First-principles data

[DFT (LDA)] rhombohedral ordered In0.5Al0.5P (R3m): volume = 22.3 Å³ per atom
[DFT-PBEsol] B2 NiAl (Pm-3m), Ga substituting for Al, 1 in 16: density of states within about 0.4 eV of the Fermi level = 0.428 states/eV per atom
[MACE-MPA-0 (machine-learned potential)] Nb (Im-3m), (110) surface, 18.5 Å film: surface energy = 2.05 J/m² [observed: Nb (Im-3m): mean surface energy 2.1 J/m² (high temperature, printed temperature unit doubtful)]
[DFT-PBE] orthorhombic Ti-Ag compound Ti3Ag (Imm2): mean distance from Ag to its 12 nearest neighbours = 2.891 Å